Computed values

compound  symmetry  functional  result
CdO2Rb2  Pbcn, orthorhombic  r2SCAN+rVV10  bulk modulus 46 GPa
Al4PtRu3  Pmmm, orthorhombic  r2SCAN meta-GGA  shear modulus 120 GPa; Young's modulus 305 GPa
LuAlO3  Pnma  r2SCAN meta-GGA  electronic permittivity by r2SCAN 3.82
thallium triborate (TlB3O5)  P212121, orthorhombic  DD-r2SCANH with spin-orbit coupling  excess of the least direct gap over the band gap by DD-r2SCANH 0.20 eV